First-principles data

reaction Ru(EtCp)(dmpd)* → Ru(dmpd)* + (EtCp)* on Ru(10-15) precovered with 1.2 dmpd per nm², 1.69 nm² cell, dmpd: 2,4-dimethylpentadienyl by harmonic transition-state theory on rev-vdW-DF2 (remark: this method missed its lab check on clean surfaces' barriers; the barrier may be far too high, as the path may not begin at the reactant's lowest pose; may be too fast, as any rise to the separated fragments isn't counted) → 200 °C forward rate constant, log10(k/s⁻¹) 7.2, 300 °C forward rate constant, log10(k/s⁻¹) 8.2, 400 °C forward rate constant, log10(k/s⁻¹) 8.9, log10 of the probability of reaction per impinging gas molecule at 300 °C, provided the layer does not block it 0.0
the reaction HCOOH* → COOH* + H* on Rh(111) precovered with 1.3 acac per nm², 1.57 nm² cell, acac: acetylacetonate by harmonic transition-state theory on rev-vdW-DF2 (remark: this method missed its lab check on clean surfaces' barriers) → 200 °C forward rate constant, log10(k/s⁻¹) 8.3, 300 °C forward rate constant, log10(k/s⁻¹) 9.0, 400 °C forward rate constant, log10(k/s⁻¹) 9.6, lg(k_rev/s⁻¹) at 300 °C, site-normalised, unit coverages 2.7